| crystal | symmetry | theory | result |
|---|---|---|---|
| HgPoCl | C2/m, no. 12 | r2SCAN+rVV10 | calculated smallest valence-to-conduction band separation at the same k-point 0.51 eV; calculated band-gap energy (incl. SOC) 0.29 eV |
| strontium bismuth copper oxide (Sr2BiCuO6) | C2/m, no. 12 | r2SCAN shifted to the HSE06 gap | static refractive index n(0) 2.30; ε_inf 5.28; refractive index at 589 nm 2.55; long-wavelength birefringence 0.370; optical birefringence at 589 nm 0.579; direct absorption onset at α = 1 μm⁻¹ 2.59 eV |